Calculations on scheelite CaWO4 with r²SCAN yield a smallest commensurate supercell area on GaN(0001) with strain ≤ 2% of 211 Å² and an in-plane strain for the best simple epitaxial match to (0001)-oriented GaN of 14.1 %.
With r²SCAN, we obtain for Dion–Jacobson RbLaNb2O7 in P4/mmm a smallest commensurate supercell area on GaN(0001) with strain ≤ 2% of 123 Å² and an in-plane strain for the best simple epitaxial match to (0001)-oriented GaN of 18.0 %.
With r²SCAN, we obtain for Cd4OS3 in Pmn21 a smallest commensurate supercell area on GaN(0001) with strain ≤ 2% of 184 Å² and an in-plane strain for the best simple epitaxial match to (0001)-oriented GaN of 15.3 %.
With r²SCAN, we obtain for Ti6N5 in C2/m a smallest commensurate supercell area on GaN(0001) with strain ≤ 2% of 167 Å² and an in-plane strain for the best simple epitaxial match to (0001)-oriented GaN of 6.5 %.
With r²SCAN, we obtain for perovskite CaHfO3 a smallest commensurate supercell area on GaN(0001) with strain ≤ 2% of 88 Å² and an in-plane strain for the best simple epitaxial match to (0001)-oriented GaN of 11.0 %.